Simulation summary

Na3Sm2BiS6 [C2/m] was studied in DFT-r2SCAN, where its nearest neighbours (Sm–S) equals 2.81 Å, its nearest neighbours (Bi–S) equals 2.83 Å and its nearest neighbours (Na–S) equals 2.92 Å.